revPBE gives the (001) surface of Fe2As (space group P4/nmm) (11.6 Å film) (remark: doubtful: it includes the strain energy of another functional's geometry) a γ_surf of 0.63 J/m2.
DFT (PBE) gives the (100) facet of CeFeSi (space group P4/nmm, #129) (slab thickness = 6.1 Å) a γ_surf of 1.41 J/m2.
DFT (PBEsol) predicts that Fe8Mo3Ti (space group P3m1, #156) has a N(E) within ~0.4 eV of EF of 1.381 states/eV per atom.
MACE-MPA-0 (machine-learned potential) gives Lu3O3S3Y (space group Pm, #6) a bulk elastic modulus of 63 GPa.